First-principles data

| crystal | method | Br–H bond distance in the adsorbate [Å] |
|---|---|---|
| HBr/t-WSi2(112) (Si-terminated) | rev-vdW-DF2 | 1.47 |